Simulation summary

| Crystal | Symmetry | System | Method | Peak thermoelectric power factor per relaxation time at room temperature [×10¹⁰ W/(m K² s)] | Peak thermoelectric power factor per relaxation time at 600 K [×10¹⁰ W/(m K² s)] | Peak thermoelectric power factor per relaxation time at 900 K [×10¹⁰ W/(m K² s)] |
|---|---|---|---|---|---|---|
| tetragonal AgLa5Se8 | I-4 | electron carriers | HSE06 with spin–orbit coupling | 4.2 | 13 | 24 |